## amorphous InGaZnO4 with a low mass density of 5.53 g cm⁻³, In atom (with a share of the trapped electrons; neighbours O at 2.13, 2.25, 2.29 and 2.64 Å; nearest metal In at 2.85 Å; 1.93 Å from the defect) at an O vacancy holding one H (charge -1; as H on metal; the missing O was bonded to 2 In and 1 Ga; nearest metals In at 1.9 Å, Ga at 1.9 Å, In at 2.1 Å, Zn at 3.9 Å and Zn at 3.9 Å)
r²SCAN ΔSCF results
remark: not checked against measurements; a learned potential made the glass; metals trap two of the electrons, and in HSE06 such forms are almost never as stable as charge +1; without the cell's charged background, about 0.2 eV higher per unit of positive charge
In 3d XPS binding energy shift vs. the mean over In atoms in the defect-free film: -0.12 eV

## OH-terminated amorphous SiO2 (4.1 OH nm⁻²), etch step (*O)3SiF + CF2(g) → (*O)2SiF-CF2-*O (CF2 inserting into the Si-O back bond), at a site with one Si that starts bonded to F at 1.56, O at 1.61, O at 1.62 and O at 1.63 Å, whose 1.61 Å bond breaks, 1.45 nm² cell
r²SCAN+rVV10 results
remark: one patch of a glass that a learned potential made; one site of one small amorphous model; the surface is metastable, as it has a lower form; charges from the smooth valence density
overall Bader (AIM) charge on the atoms of gas-phase origin at the TS geometry: -0.09 e
net charge of the gas-derived atoms from Bader analysis of the adsorbed product state: -0.13 e

## clean (2 × 1) Si(001) surface, band of the scissor of SiH2 bonded to Ge and Si (mixed with the scissor of SiH2 bonded to Si; one mode per cell) at the reacting site after the step Si2H6(g) → Si2H5* + H* (at the two atoms of one dimer (bare Si and bare Ge)), cell area 2.4 nm²
GGA-PBEsol results
remark: the product may have lower forms
ω_harm: 862 cm⁻¹

## a-Si2N2O (NH2: 1.7 nm⁻², OH: 3.4 nm⁻², NH: 3.4 nm⁻²), reaction O-H* + Si2H6 → O-SiH2(SiH3)* + H2, 1.18 nm² periodic slab, gas held at 10 Pa
transition-state theory on r²SCAN+rVV10 results
remark: this method missed its lab check on sticking probabilities; its edge-sharing tetrahedra may be unusually reactive; one patch of a glass that a learned potential made; the slab has a lower form
activation energy for reaction out of the adsorbed state from the Arrhenius equation at 250 °C: 1.31 eV
log10(ν / s⁻¹) of the reaction out of the adsorbed state at 250 °C: 12.0
common logarithm of the forward reaction rate coefficient (per second, from the adsorbed state) at 250 °C: -0.6
lg(k_rev/s⁻¹), T = 250 °C: -5.9
log10 of the reactive sticking coefficient at 250 °C: -12.9

## the reaction AlHI* → AlH* + I* on Cu(111)
optB88-vdW//rev-vdW-DF2 results
remark: the same calculation in rev-vdW-DF2 missed its lab check; an adsorbate has partly split
forward activation barrier from the adsorbed reactant: 0.03 eV

## hafnium oxide HfO2 (Pca2_1), H_i, charge 0, spin 1/2, about C1 symmetry, nucleus: Hf with 7 O at 2.04 to 2.32 Å and 1 H at 2.30 Å, 2.3 Å from the atom with the most spin
DD-PBE0 on HSE06 geometries results
remark: this charge is never the stable one; the electron may be partly the host's own
site spin magnetisation (Voronoi-cell integration): 0.080 electrons

## H2/(2×1)-O/Mo(110) with half a monolayer of threefold-site O, molecular adsorbate, areal density 0.89 nm⁻²
r²SCAN+rVV10 results
shortest bond from adsorbate H to surface Mo: 1.91 Å
largest change in H–H bond distance upon adsorption: 0.112 Å

## pristine TiN(100), (benzene)(1,3-cyclohexadiene)ruthenium adsorbed on a full inhibitor layer of acetic acid (bound by AcOH → C2H3O2* + ½ H2; 5.6 per nm²), 1.78 nm² periodic slab, gas held at 10 Pa
transition-state theory on rev-vdW-DF2//r²SCAN+rVV10 results
remark: not checked against measurements; with estimated vibrations
log10(equilibrium coverage) of the molecularly adsorbed species at 250 °C, as a fraction of sites and with reactions neglected: -10.6

## fluorinated rutile TiO2(110), with 5.2 terminal F and 5.2 bridging F per nm², surface Ti atom (bonded to 4 O and 2 F; 1.9 Å below the surface's top heavy atom; one of 6 alike)
r²SCAN on r²SCAN+rVV10 geometries results
remark: one of several forms of this termination; the surface is metastable, as it has a lower form; less sure, as electrons probably drifted into a level that the hole pulls down
atoms-in-molecules (AIM) charge on Ti with the core vacancy present and its charge counted: 2.15 e

## BuPO3H2 adsorbed on bare Ru(0001), coverage 0.63 per nm², intact
r²SCAN+rVV10 results
shortest bond from adsorbate O to surface Ru: 2.14 Å
largest change in P-O bond length on adsorption: 0.032 Å
largest change in O-H bond length on adsorption: 0.024 Å
largest change in C-H bond length on adsorption: 0.013 Å

## Sr-doped monoclinic HfO2 (P21/c) with Sr on 3.12% of cation sites and charge-compensating vacancies on 1.56% of O sites, epitaxially strained to the (111) plane of the polar phase at 0% biaxial strain, in its own lowest-energy orientation, single Hf31SrO63 SQS
HSE06 on r²SCAN+rVV10 geometries results
remark: not checked against measurements; the monoclinic phase is strongly distorted
highest occupied energy level vs. that of the ferroelectric Pca2_1 film, aligned on the anions: -0.03 eV
conduction-band-minimum shift from the polar Pca21 film's value, anion-aligned: 0.08 eV